First-principles data

Within hybrid DFT (HSE06), tetragonal Mg6PtAg (I4/mmm) is found to have an average volume per atom of 19.4 Å3/atom.
Within DFT-PBEsol, rhombohedral Sn2CGe (R3m) is found to have a K_0 of 73 GPa.